First-principles data

Crystal	Method	Remark	Activation enthalpy at 298 K (from separated reactants, doublet path) [kJ/mol]
bimolecular gas-phase abstraction step SiH₃ + BBr₃ → SiH₃Br + BBr₂	PW6B95-D3(BJ)//ωB97X-D3(BJ)	the same calculation in ωB97M-V missed its lab check on activation energies; the saddle lies below the separated products	16.5